Computed values

r2SCAN+rVV10 run on K4Mg2SiAs4 [No. 121] finished: cell volume per atom = 27.4 Å^3/atom
DFT (r2SCAN) run on (001) Ba16TiOsW6O40 surface [No. 8] finished: surface formation energy = 0.48 J/m^2
hybrid DFT (HSE06) run on Rb3BO4 [P21/c] finished: calculated minimum direct band gap = 4.41 eV, calculated band-gap energy (incl. SOC) = 4.37 eV, density = 3.55 g/cc, decomposition energy ΔEd (compound minus competing phases) = 60 meV atom⁻¹
DFT (r2SCAN) run on TaW2Si [No. 129] finished: shear elastic modulus = 131 GPa, E-modulus = 335 GPa
r2SCAN+U ΔSCF, scaled to measurement run on BaGdO2F [No. 74] finished: energy of the first 4f→5d absorption band of Ce³⁺ = 2.90 eV
r2SCAN+rVV10 run on Al5As3S3 [No. 7] finished: shear elastic modulus = 32 GPa, E-modulus = 81 GPa
r2SCAN+U+rVV10 run on CuMgTeSe3O10 [P1] finished: cell volume per atom = 13.5 Å^3/atom
r2SCAN+rVV10 run on Cd4AlCrO(BF4)4F11 [P1] finished: net magnetic moment μ = 0.00 μB/atom
r2SCAN+rVV10 run on LaAlTe [No. 63] finished: cell volume per atom = 28.6 Å^3/atom
DFT (r2SCAN) run on BaY2Hf4Se12 [No. 12] finished: density = 5.81 g/cc, decomposition energy ΔEd (compound minus competing phases) = 23 meV atom⁻¹, cohesive energy (E_coh) = 5.29 eV/atom
DFT (r2SCAN) run on Y3Ni [No. 62] finished: formation energy E_f of the most favorable swap defect between two different elements = 4.28 eV
r2SCAN+rVV10 run on InSiS [R-3m], (0001) surface finished: valence band maximum below the vacuum level = 6.23 eV
DFT (r2SCAN) run on (110) Cr3O5 surface [No. 63] finished: surface formation energy = 1.08 J/m^2
DFT (r2SCAN) run on NdMg2P2 [No. 164] finished: enthalpy of formation = -1.12 eV/atom
DFT (r2SCAN) run on (10-1) Ba2MnO3 surface [No. 15] finished: adsorption energy of intact H2 (r²SCAN) = -0.09 eV
r2SCAN+U+rVV10 run on nickel(II) stannate (NiSnO3) [No. 148] finished: cell volume per atom = 11.1 Å^3/atom
r2SCAN+rVV10 run on La12CoNi9Ir2Al12 [No. 157] finished: bulk modulus = 84 GPa
hybrid DFT (HSE06) run on B7O2N5F2 [No. 11] finished: calculated minimum direct band gap = 5.87 eV
DFT (r2SCAN) run on Ni7Ge3 [No. 15] finished: cell volume per atom = 11.5 Å^3/atom
DFT (r2SCAN) run on Ba23Sr6CuO30 [No. 1] (remark: the magnetic order is undecided) finished: largest atomic magnetic moment = 0.56 μ_B, volume magnetization μ0M = 0.01 T, FM stabilisation energy against the most favourable competing order = 0.0 meV per magnetic atom
DFT (r2SCAN) run on BaThAs2 [P63/mmc] finished: density = 6.76 g/cc, decomposition energy ΔEd (compound minus competing phases) = 5 meV atom⁻¹, cohesive energy (E_coh) = 5.02 eV/atom
DFT (r2SCAN) run on Cu6PdO8 [No. 71] finished: density = 6.01 g/cc, decomposition energy ΔEd (compound minus competing phases) = 29 meV atom⁻¹, cohesive energy (E_coh) = 4.03 eV/atom, DOS at EF = 0.26 per eV per atom
DFT (r2SCAN) run on Ta9S5 [Aem2] finished: enthalpy of formation = -0.76 eV/atom
DFT (r2SCAN) run on (110) KMg3Pd(AsO4)3 surface [No. 15] finished: valence band maximum below the vacuum level = 4.29 eV